Simulation summary

| crystal | system | functional | remark | Bader charge of the reacting Cu atom at the transition state [e] | Bader charge of the reacting S atom at the transition state [e] | Bader charge of the reacting Ru atom at the transition state [e] |
|---|---|---|---|---|---|---|
| bare Cu(111) | reaction [C4H9S]* + Ru(EtCp)2 → EtCp* + [C4H9S]Ru(EtCp) (Ru(EtCp)2 = bis(ethylcyclopentadienyl)ruthenium) at a full inhibitor layer of butanethiol (bound by BuSH → C4H9S* + ½ H2; 6.1 per nm²), less one molecule per cell,, 1.48 nm² cell | r²SCAN+rVV10 | an inhibitor lifts off the surface, over an unknown barrier; an unconfirmed saddle; includes a rearrangement of the surface | 0.09 | -0.38 | 0.73 |